PBE0-D3(BJ) predicts that gaseous AsCl2(NHtBu) has a smallest As-Cl interatomic distance, central atom to ligand of 2.181 Å, a longest As–Cl coordination distance at the As center of 2.238 Å, an As-L bond length (L bound through N) of 1.800 Å, an IAO atomic charge at the As center of 0.87 e and an atoms-in-molecules (AIM) charge of the central As atom of 1.44 e.